First-principles data

In5AsP3Sb [P1] by r2SCAN-L (remark: doubtful: it includes the strain energy of another functional's geometry) -> energy of mixing ΔE_mix (reference states: In5As4Sb and In5P4Sb, both in space group I-4) 0.878 meV atom⁻¹